{"formula": "OH-terminated amorphous SiO₂ (4.1 OH nm⁻²)", "case": "reaction O-H* + Ru(tmm)(CO)3 → O-Ru(CO)3(tmm·H)* (Ru(tmm)(CO)3 = tricarbonyl(trimethylenemethane)ruthenium) at a full inhibitor layer of (tert-butyl)(dimethylamino)dimethylsilane (bound by SiMe2(tBu)(NMe2) + H* → SiC6H15* + C2H7N; 2.1 per nm²), less one molecule per cell,, surface cell area 1.45 nm², p = 10 Pa", "xc": "transition-state theory on ωB97M-V//r²SCAN+rVV10", "remark": "not checked against measurements; from a constrained structure, not a true saddle; one patch of a glass that a learned potential made; the slab has a lower form; with estimated vibrations", "Arrhenius parameter E_a for the rate constant from the adsorbed state at 250 °C [eV]": 1.25, "log10 k_fwd (k_fwd in s⁻¹, adsorbed reactant) at 250 °C": -0.1, "log10(k_rev/s⁻¹) at 250 °C": 2.0, "log10(r_fwd / s⁻¹) per site at 250 °C, reverse reaction neglected": -7.4}